{"formula": "cubic TiW(111) [bcc (111)]/InSe(0001) [P6₃/mmc]", "xc": "r²SCAN+rVV10 with HSE06 band edges", "remark": "this method failed a lab check: a barrier's change between two metals on one substrate", "electron Schottky barrier [eV]": 0.70, "hole Schottky barrier [eV]": 0.42}
{"formula": "Sn(100) in contact with LaAlO₃(10−14)", "xc": "r²SCAN+rVV10 with HSE06 band edges", "electron Schottky barrier [eV]": 1.48}